Computed values

When MgAl6SiP8 [Pm] is calculated with r²SCAN, the incompressibility is 87 GPa.